Calculated properties

- Ga₂CuRh₄Cr in P4/mmm: PBEsol elastic Debye temperature 389.3 K
- ZnCoZr in Imma: r²SCAN (remark: without LO-TO splitting) highest zone-center phonon 318 cm-1
- MgCdZnO3 in P3m1: r²SCAN-L hole mass (harmonic mean over directions) 0.695 m_e
- CuY₂Ge in Amm2: HSE06 (remark: without LO-TO splitting) highest zone-center phonon 196 cm-1